DFT results

* Nb5SiAs2 in I4/mcm: r2SCAN calculated density 8.20 g cm⁻³, signed distance to the hull of all other phases (positive above) 8 meV per atom, cohesive energy Ec 6.00 eV per atom, N(EF) 0.46 per eV per atom
* Mg2AlF7 in P-1: r2SCAN shear modulus 49 GPa, Young's modulus 123 GPa
* K2TlGaSn4 in Cc, temperature: 300: derived from AMSET without the carriers' screening of phonons (r2SCAN's bands fitted to HSE06's, with spin-orbit coupling), and from the phonons' Boltzmann equation (r2SCAN) ZT_max (p-type, T = 600 K, κph scaled from 300 K) 2.16
* Ba2TiO4 in P21/c: r2SCAN calculated density 5.16 g cm⁻³, signed distance to the hull of all other phases (positive above) -21 meV per atom, cohesive energy Ec 6.16 eV per atom [lab value: density 5.3 g/cm³ (pycnometric)]
* Pb3Sb4O9 in R3, temperature: 300: Boltzmann equation in PET-MAD, on a structure that the potential relaxed and DFT didn't off-diagonal share of the lattice thermal conductivity at 300 K in an MLIP-based BTE calculation 42.01 %, Γ_4ph/Γ_total of heat-carrying modes (300 K, BTE, ML potential) 17.2 %, MFP below which phonons contribute 50% of κ_lat at 300 K (ML potential, BTE) 7.2 nm, MLIP lattice thermal conductivity in the a direction at 300 K from the phonon BTE 0.67 W/m-K, lattice thermal conductivity along the b axis at 300 K from the Boltzmann transport equation with a machine-learning potential 0.67 W/m-K, lattice thermal conductivity along the c axis at 300 K (BTE, MLIP) 0.61 W/m-K
* BeAlAsTe in Pmn21: Boltzmann equation in r2SCAN wave-like tunneling fraction of the lattice thermal conductivity at 300 K from the Boltzmann transport equation with r2SCAN 0.10 %, κL,max/κL,min at 300 K (r2SCAN, BTE) 1.22, κ_lat along the lowest-conductivity axis (T = 300 K, BTE, r²SCAN) 40.41 W/m-K, average phonon linewidth-to-frequency ratio at 300 K from the Boltzmann transport equation with r2SCAN 0.35 %, lattice thermal conductivity (κxx + κyy + κzz)/3 at 300 K in r2SCAN 44.0 W/m-K
* Ag2HgSiTe4 in Pc: r2SCAN maximum directional lattice thermal conductivity at 300 K from the Boltzmann transport equation with r2SCAN 0.48 W/m-K
* Mg7BeSi16O40 in P2: r2SCAN (remark: without LO-TO splitting) highest optical phonon frequency at Γ 1223 cm-1
* Cu3TiO4 in C2/m: r2SCAN+U calculated density 5.29 g cm⁻³, signed distance to the hull of all other phases (positive above) 20 meV per atom
* Mg3GeTe in P3m1: HSE06 n-type Fermi surface complexity factor Nv*K* from HSE06 2.8, HSE06 electron effective mass along the lightest direction 0.23 m_e, me* (HSE06, heaviest direction) 0.32 m_e, minimum vertical separation between the two lowest conduction bands near the CBM (HSE06) 0.77 eV, assured Nv*K* for electrons (HSE06) 2, assured HSE06 electron DOS effective mass 0.47 m_e
* K3NaSn4O6 in R3: r2SCAN+rVV10 calculated density 4.36 g cm⁻³, signed distance to the hull of all other phases (positive above) 46 meV per atom, cohesive energy Ec 4.10 eV per atom
* LuVIr2Sb2 in I-42d: HSE06 calculated Eg^dir 1.73 eV, calculated density 11.81 g cm⁻³, signed distance to the hull of all other phases (positive above) -20 meV per atom
* calciborite (calcium metaborate) in Pccn: G₀W₀@r2SCAN minimum vertical band gap from one-shot GW with spin-orbit coupling 9.19 eV, lowest direct bandgap relative to the fundamental bandgap (one-shot GW with spin-orbit interaction) 0.00 eV
* GdAgO3 in Pbcm: HSE06 calculated Eg^dir 2.88 eV, calculated Eg^SOC 2.86 eV
* MgAl2SiP4 in Pmc21: r2SCAN calculated density 2.31 g cm⁻³, cohesive energy Ec 4.02 eV per atom
* BeAlF5 in C2/c, temperature: 300: r2SCAN r2SCAN BTE lattice thermal conductivity along c at 300 K 10.61 W/m-K
* BaPr3Cu4 in R-3m: r2SCAN+rVV10 (remark: 4f moments left out) magnetization M 0.00 μB per atom
* Cu3HgZn2GaSiTe8 in P-4, temperature: 300: r2SCAN maximum directional lattice thermal conductivity at 300 K from the Boltzmann transport equation with r2SCAN 3.05 W/m-K, isotopically pure average lattice thermal conductivity at 300 K (r2SCAN, BTE) 2.96 W/m-K, four-phonon (4ph) share of scattering among the phonons responsible for heat transport at 300 K from the Peierls–Boltzmann equation in r2SCAN 17.3 %, r2SCAN BTE mean free path Λ50 at 50% thermal conductivity accumulation at 300 K 62.7 nm, lattice thermal conductivity along the a axis at 300 K from the Boltzmann transport equation with r2SCAN 3.05 W/m-K, lattice thermal conductivity along the b axis at 300 K (BTE, r2SCAN) 3.05 W/m-K
* AgAuAs2Te2 in P-1: r2SCAN+rVV10 shear modulus 20 GPa, Young's modulus 50 GPa
* YZr2N3 in P4/nmm, spin-orbit: if heavy: linear response in r2SCAN dimensionless e-ph coupling constant 0.83
* Zr2CoGa8 in P4/mmm: r2SCAN bulk modulus B 112 GPa
* BaPdS2 in Cmcm: r2SCAN+rVV10 bulk modulus B 49 GPa
* MgCdS2 in Pmc21: HSE06 volume 24.0 Å3/atom
* PtSnO4 in I41md, temperature: 300: Boltzmann equation in the hybrid HSE06 κl,avg (HSE06, T = 300 K) 35.5 W/m-K, smallest eigenvalue of κ_lat (HSE06, phonon BTE, T = 300 K) 29.27 W/m-K, highest-to-lowest directional ratio of lattice thermal conductivity κl at 300 K obtained by solving the BTE with HSE06 1.64, average fractional linewidth Γ/ω at T = 300 K from the HSE06 phonon BTE 0.51 %, coherence fraction κC/κL at 300 K (HSE06, BTE) 1.24 %